Calculated properties

crystal; space group; theory; result; measured
monoclinic YRb₂CsBr₆; #15; r2SCAN+rVV10; "mass density 3.66 g/cm^3; decomposition energy ΔE_d (compound minus competing phases) 21 meV atom⁻¹; atomisation energy per atom 3.67 eV/atom"; -
triclinic Ir₂TeI₄; #2; r2SCAN+D4; "mass density 7.73 g/cm^3; decomposition energy ΔE_d (compound minus competing phases) 26 meV atom⁻¹"; -
tetragonal MnNa₂Cl₄; #131; r2SCAN+U; "mass density 2.40 g/cm^3; decomposition energy ΔE_d (compound minus competing phases) 25 meV atom⁻¹"; MnNa2Cl4 (Sr2PbO4 type, Pbam): density = 2.54 g/cm³ (single crystal, X-ray density)
AgBiS2; Fd-3m; PBE; "mass density 6.98 g/cm^3; decomposition energy ΔE_d (compound minus competing phases) 25 meV atom⁻¹; atomisation energy per atom 3.03 eV/atom"; AgBiS2 (matildite, P-3m1): density = 6.99 g/cm³ (calculated from X-ray cell)
tetragonal ZrAg₂F₈; #97; r2SCAN; "mass density 4.79 g/cm^3; decomposition energy ΔE_d (compound minus competing phases) 55 meV atom⁻¹; atomisation energy per atom 4.19 eV/atom"; -
monoclinic BaSeO₃; #14; PBE; "mass density 4.55 g/cm^3; atomisation energy per atom 4.65 eV/atom"; -
tetragonal Mn₄Nd₆P₄O₇; #115; r2SCAN; "mass density 5.95 g/cm^3; decomposition energy ΔE_d (compound minus competing phases) 41 meV atom⁻¹"; -
ThCl4; I41/amd; PBE; "mass density 4.36 g/cm^3; decomposition energy ΔE_d (compound minus competing phases) 14 meV atom⁻¹; atomisation energy per atom 4.61 eV/atom"; density = 4.59 g/cm³ (tetragonal, 298 K), cohesive energy = 4.75 eV per atom (heats of formation)